When CH3C(CH3)CH3(ads) → CH3CCH3(ads) + CH3(ads) on mixed-terminated (N/Ti) TiN(100) is calculated with rev-vdW-DF2 (remark: this method missed its lab check), the activation barrier from the adsorbed reactant is 2.08 eV.